Simulation summary

Formula & Space group & Method & V/N [Å3/atom] \\
\hline
La6C2N & C2/m & PBEsol & 26.1 \\
Pd7Ti & I4/mmm & MEAM (force field) & 14.8 \\